Calculated properties

| crystal | space group | case | method | remark | result | measured |
|---|---|---|---|---|---|---|
| In₄AlP₃Sb₂ | Imm2 | - | HSE06 hybrid DFT | - | calculated smallest direct gap 0.715 eV; hole mass (harmonic mean over directions) 0.148 m_e | - |
| LuCuO₂ | P6₃/mmc | - | HSE06 hybrid DFT | - | calculated smallest direct gap 4.151 eV | - |
| GaAl₂B₂Sb₅ | R3m | -1.5% [0001] uniaxial strain | r2SCAN0 | - | calculated smallest direct gap 0.983 eV; energy relative to the unstrained cell 2.599 meV/atom; uniaxial stress, positive in tension -2.321 GPa | - |
| MgCdZn2O4 | I-42m | - | DFT (PBEsol) | - | calculated smallest direct gap 0.805 eV | - |
| Cd₃ZnS₃Se | P3m1 | - | HSE06 hybrid DFT | - | calculated smallest direct gap 1.801 eV | - |
| K₃BiTe₄ | I4̄3m | - | r2SCAN0 | - | calculated smallest direct gap 1.015 eV | - |
| Li₅InF₈ | I4̄m2 | - | r2SCAN meta-GGA | - | calculated smallest direct gap 6.431 eV | - |
| Cs₃TlF₄ | R3m | biaxially strained by -1% in the (0001) plane | DFT (PBEsol) | - | calculated smallest direct gap 4.609 eV | - |
| FrBaF3 | R3c | - | r2SCAN meta-GGA | - | calculated smallest direct gap 6.108 eV | - |
| In₂Ga₄AlSb₇ | Imm2 | - | DFT-LDA | doubtful: the gap is so narrow that the bands may be crossed or inverted | calculated smallest direct gap 0.083 eV | - |
| AgInGa4S4Se4 | P-42m | +2.25% shear strain between [110] and [001] | TASK | - | calculated smallest direct gap 1.802 eV | - |
| YSc5N6 | P-3m1 | - | r2SCAN+SOC | - | calculated smallest direct gap 1.164 eV | - |
| KHg2AlS4 | I222 | at 1.5 GPa | RS-DDH | - | calculated smallest direct gap 3.062 eV | - |
| Mg₂KGaS₄ | I4̄2m | at the lattice parameters of Mg₂AgGaS₄ | DFT-LDA | - | calculated smallest direct gap 3.167 eV | - |
| SrCaNI | P-3m1 | -1% biaxial strain in the (0001) plane | HSE06 hybrid DFT | - | calculated smallest direct gap 3.118 eV | - |
| Be₄SO₃ | Amm2 | biaxially strained by +2% in the (001) plane, cell otherwise fixed | DFT-LDA | - | calculated smallest direct gap 2.835 eV | - |
| GaAlInB2N5 | Cm | - | QSGW | - | calculated smallest direct gap 3.918 eV | - |
| B₃N₂P | Imm2 | biaxially strained by -0.5% in the (100) plane | SCAN+rVV10 | - | calculated smallest direct gap 1.049 eV | - |
| Tl₂AgBiCl₆ | Fm3̄m | - | DFT (PBEsol) | - | calculated smallest direct gap 1.992 eV | - |
| CsKHgO2 | I4mm | - | r2SCAN meta-GGA | - | calculated smallest direct gap 2.465 eV | - |
| Ag4Cl3Br | I-42m | - | MGGAC | - | calculated smallest direct gap 1.882 eV | - |
| ordered Al₀.₅In₀.₅N | Pmn2₁ | - | SCAN+rVV10 | - | calculated smallest direct gap 1.456 eV | Al0.5In0.5N (alloy, wurtzite, P63mc): optical gap 2.56 eV (film, sputtered on sapphire, degenerate n-type 10^20-10^21 cm-3, Burstein-Moss shifted) |
| rock-salt CaTe | Fm3̄m | at a pressure of 1.5 GPa | WC | - | calculated smallest direct gap 2.545 eV | - |
| Tl₂S | P3̄m1 | at the lattice parameters of Tl₂Se | optB86b-vdW | - | calculated smallest direct gap 0.349 eV | unstrained Tl2S (R-3): band gap 1.0 eV (approximate) |
| Cd5PbS4Se2 | P3m1 | - | HSE06 hybrid DFT | - | calculated smallest direct gap 1.842 eV | - |
| ordered AlAs₀.₅Sb₀.₅ | R3m | - | HSE06 hybrid DFT | - | calculated smallest direct gap 1.147 eV | - |
| BaScSiF | P4/nmm | -0.75% biaxial strain in the (100) plane | HISS | doubtful: the k-points may have missed a band edge, or a crossing of bands | calculated smallest direct gap 1.671 eV | - |
| KTlO2 | P-3m1 | - | MS2 | - | calculated smallest direct gap 1.166 eV | - |
| TlGeSbCl₆ | P312 | - | HSE06 hybrid DFT | - | calculated smallest direct gap 3.422 eV | - |
| RbKMgH₄ | I4mm | at a pressure of 20 GPa | PBE0 | - | calculated smallest direct gap 5.649 eV | - |
| ordered Cs₂Se₀.₅S₂.₅ | Cm | - | HSE06 hybrid DFT | - | calculated smallest direct gap 2.305 eV | - |
| W₂SnS₃Se₃ | Cm | biaxially strained by +0.8% in the (001) plane | r2SCAN50 | - | calculated smallest direct gap 2.644 eV | - |